formula, space group, system, functional, remark, result
rutile-type TiO2 with 1 Al on the Ti sublattice and 1 F on the O sublattice per 8-formula-unit cell, -, "lowest arrangement found, (101) film clamped to the lattice of IrO2, space group P1, the ideal rutile cell's axes", r2SCAN+rVV10, not checked against measurements; for one orientation of the dopants, lattice constant a 4.621 Å; lattice constant b 4.474 Å; lattice constant c 2.951 Å; volume per formula unit 30.50 Å³; largest deviation of a cell angle from 90° 0.8 degrees
a single Mo adatom on bare NiAl(110), -, -, rev-vdW-DF2, the same calculation in r2SCAN+rVV10 missed its lab check on metal adatoms; functionals disagree on its spin, adsorption energy from the free atom (negative if bound) -3.528 eV
isolated Ir adatom on strained Mo(110) (in-plane εxx = εyy = −1.5%), -, -, transition-state theory on r2SCAN+rVV10, not checked against measurements, rate per path of hopping in the easiest direction (25 °C) 0.022 s⁻¹; rate per path of hopping in the easiest direction (100 °C) 13 s⁻¹; rate per path of hopping in the easiest direction (250 °C) 19000 s⁻¹; rate per path of hopping in the easiest direction (400 °C) 1.1e+06 s⁻¹
a-Al2O3 with F coverage of 7.2 nm⁻², -, "surface Al atom (bonded to 2 F and 3 O, and to Cl of the adsorbate; 3.3 Å below the adsorbate-free surface's top heavy atom) beside intact adsorbed TiCl4, coverage 0.90 per nm²", r2SCAN+rVV10, "one small patch, and a learned potential made the glass; the surface is metastable, as it has a lower form; partly dissociated, with a bond stretched by over 18%; a bond of the surface opens", shortest bond length Al-F 1.77 Å; longest bond length Al-F 1.96 Å; shortest bond length Al-O 1.78 Å; longest bond length Al-O 1.90 Å; bond length Al-Cl (to the adsorbate) 2.51 Å
Mo3CoB3, Cmcm, "r2SCAN structure, axes a < b < c", r2SCAN with spin–orbit coupling, -, ballistic conductance per area (across the (001) plane) 0.491 ×10¹⁵ S/m²; ballistic conductance per area (across the (100) plane) 0.476 ×10¹⁵ S/m²; ballistic conductance per area (across the (010) plane) 0.364 ×10¹⁵ S/m²; ballistic conductance per area (across the (110) plane) 0.469 ×10¹⁵ S/m²; ballistic conductance per area (across the (101) plane) 0.479 ×10¹⁵ S/m²; ballistic conductance per area (across the (011) plane) 0.431 ×10¹⁵ S/m²
MoP, P-6m2, "free-standing 0.8 nm thick (0001) film, 5 atomic layers, both faces Mo-terminated, with 5.5 N atoms/nm² adsorbed in an ordered layer on the top face, 300 K, current along [1-100]", RPBE on rescaled r2SCAN geometries, not checked against measurements; for the clean film: functionals differ widely on its moments, ratio to the clean film's ballistic conductance (along the same crystal direction) 0.456
the gas-phase reaction ZrCl2(OH)2 → ZrCl(OH)2 + Cl, -, -, ωB97M-V//PBE0-D3(BJ), not checked against measurements, bond dissociation enthalpy at 298 K 490.6 kJ/mol; Gibbs energy of reaction at 298 K and 1 bar 452 kJ/mol; Gibbs energy of reaction at 500 K and 1 bar 426 kJ/mol; Gibbs energy of reaction at 700 K and 1 bar 400 kJ/mol
gas-phase reaction SiMe3(GeH3) → SiMe3 + GeH3, -, -, a collision-limit estimate on ωB97M(2)//PBE0-D3(BJ), not checked against measurements, log10 of an upper bound on the high-pressure rate constant in s⁻¹ (200 °C) -16.9; log10 of an upper bound on the high-pressure rate constant in s⁻¹ (300 °C) -10.8; log10 of an upper bound on the high-pressure rate constant in s⁻¹ (400 °C) -6.5